Simulation summary

compound & space group & method & remark & E$_f$ [eV atom⁻¹] \\
\hline
ordered Ta$_{0.5}$Nb$_{0.5}$Ru & P4/mmm, tetragonal & optB86b-vdW & doubtful: it includes the strain energy of another functional's geometry & -0.25 \\